First-principles data

We ran r²SCAN+rVV10 on C11H12Cl4CuN2 (space group C2/c) and found that its opposite-spin valence band edge below the VBM is 0.08 eV and its energy of the other spin channel's band edge above the conduction band minimum is 1.19 eV.
We ran r²SCAN+U on Fe3(AsO4)2(O2)4 (space group P1) and found that its opposite-spin valence band edge below the VBM is 0.03 eV and its energy of the other spin channel's band edge above the conduction band minimum is 0.11 eV.
We ran r²SCAN+U on Mg30MnVO32 (space group P4/mmm) and found that its opposite-spin valence band edge below the VBM is 1.02 eV and its energy of the other spin channel's band edge above the conduction band minimum is 0.03 eV.
When MnCr3O8 (space group Cmc21) is calculated with r²SCAN+U, the opposite-spin valence band edge below the VBM is 1.17 eV and the energy of the other spin channel's band edge above the conduction band minimum is 1.70 eV.
We ran DFT-r2SCAN on Gd3NSe3 (space group Pnma) and found that its opposite-spin valence band edge below the VBM is 0.09 eV and its energy of the other spin channel's band edge above the conduction band minimum is 0.01 eV.
When Gd2MgIrO6 (space group P2_1/c) is calculated with DFT-r2SCAN, the opposite-spin valence band edge below the VBM is 0.14 eV and the energy of the other spin channel's band edge above the conduction band minimum is 2.73 eV.
When Rb3Ba2PuO6 (space group C2/m) is calculated with r²SCAN+U, the opposite-spin valence band edge below the VBM is 0.72 eV and the energy of the other spin channel's band edge above the conduction band minimum is 0.40 eV.
When barium hexafluororhodate(IV) (space group R-3m) is calculated with DFT-r2SCAN, the opposite-spin valence band edge below the VBM is 0.34 eV and the energy of the other spin channel's band edge above the conduction band minimum is 2.16 eV.
We ran r²SCAN+U on TlPb2PuCl8 (space group P2/m) and found that its opposite-spin valence band edge below the VBM is 0.67 eV and its energy of the other spin channel's band edge above the conduction band minimum is 1.01 eV.
When CoRh2GeO6 (space group R3) is calculated with r²SCAN+U, the opposite-spin valence band edge below the VBM is 0.10 eV and the energy of the other spin channel's band edge above the conduction band minimum is 0.00 eV.
We ran DFT-r2SCAN on K2EuSi4O10F (space group P21/m) and found that its opposite-spin valence band edge below the VBM is 0.91 eV and its energy of the other spin channel's band edge above the conduction band minimum is 3.72 eV.
We ran r²SCAN+U on titanium borate (space group C2/c) and found that its opposite-spin valence band edge below the VBM is 2.69 eV and its energy of the other spin channel's band edge above the conduction band minimum is 0.52 eV.